[HSE06] Ru4ScZr5(1 0 1) (P4/mmm), 12.7-Å-thick slab: density of states within about 0.2 eV of the Fermi energy = 0.562 states/eV per atom
[r2SCAN] orthorhombic AIS(1 0 0), 10.5-Å-thick slab: E_surf = 0.44 J/m^2
[r²SCAN+rVV10] nickel disulfide(1 0 0) (Pnnm), 4.5-Å-thick slab: E_surf = 0.93 J/m^2
[LDA] Ni2SnU2(1 0 0) (P4/mbm), 13.3-Å-thick slab: work function φ = 3.72 eV
[r²SCAN+rVV10] CaGe2LaNi4 (P-6m2): theoretical E_gap = 0.00 eV
[r2SCAN] V2Mo13 (P-1), (100) surface, 10.2 Å film: E_surf = 3.36 J/m^2
[PBEsol] As2Li3Y(11-20) (P-3m1), 12.6-Å-thick slab: ionization potential (IP) = 3.77 eV
[MS-B86bl] Br2Pb3S2, (001) slab, ca. 8 Å thick, in the ordered crystal's own setting, outermost Br sites occupied by I: electron affinity χ = 3.40 eV
[PET-OMat-S (machine-learned potential)] BiC3Ti4 (P63/mmc): formation energy from the elements = -0.72 eV/atom
[HSE06] Al5CuRu4(1 1 0) (P4/m), 9.3-Å-thick slab: work function φ = 4.38 eV
[PBEsol] Co2GeNi2Si3(1 1 0) (Fmm2), 4.4-Å-thick slab: magnetization M = 0.00 μB per atom
[mBEEF] YbCdSn (P-62m) (remark: doubtful: it includes the strain energy of another functional's geometry): formation energy from the elements = -0.62 eV/atom
[PBEsol] NbNiO4(1 0 0) (C2/m), 11.4-Å-thick slab: density of states within about 0.2 eV of the Fermi energy = 0.259 states/eV per atom, spin polarization ratio near the Fermi energy = 3.62 %, maximum spin magnetic moment on a single atom = 1.054 μ_B
[HSE06] TiCoSn (Pnma), Zn substituting for Sn, 1 in 8 (remark: doubtful: it includes the strain energy of another functional's geometry): ΔE_sub = 0.95 eV
[r2SCAN] NbPd, (101) slab, thickness ≈ 9 Å, indexed as {111} in the underlying cubic cell, Cd substituted for the outermost Nb: theoretical E_gap = 0.00 eV
[mBEEF] Mg2MnS6Sc2, (110) slab, slab thickness of about 10 Å, surface indexed in the ordered cell: maximum spin magnetic moment on a single atom = 4.399 μ_B
[HSE06] AgAu2 (Pnma): density of states within about 0.4 eV of the Fermi energy = 0.219 states/eV per atom
[HSE06] SnSi3CGe3 (Amm2): density of states within about 0.4 eV of the Fermi energy = 0.207 states/eV per atom
[PET-OMat-S (machine-learned potential)] Au3BiCa2 (P6/mmm), Ca-site Sc (Sc_Ca) (next to 12 Au and 2 Ca), substituted fraction x = 1/12: ΔE_sub = 0.17 eV
[LDA] Ir2MoTi3(1 0 0) (Cmmm), 8.7-Å-thick slab (remark: doubtful: it includes the strain energy of another functional's geometry): E_surf = 3.01 J/m^2
[PBEsol] Hf5Ru6Sn (Immm), neutral Ru vacancy (14-fold site), 24-atom cell: density of states within about 0.4 eV of the Fermi energy = 0.342 states/eV per atom
[r2SCAN] LaO2 (Amm2): a-axis lattice constant = 4.305 Å, b lattice parameter = 3.748 Å, c lattice constant = 11.53 Å, theoretical density = 6.104 g/cm³, average distance from each atom to its closest neighbor = 2.081 Å, minimum interatomic distance = 1.494 Å
[r2SCAN] AlF6K2, (10-10) slab, ca. 10 Å thick, in the ordered crystal's own setting, outermost K sites occupied by Rb: density of states within about 0.2 eV of the Fermi energy = 1.509 states/eV per atom
[LDA] Pd2PtTe6(10-10) (R-3), 8.1-Å-thick slab: density of states within about 0.2 eV of the Fermi energy = 0.563 states/eV per atom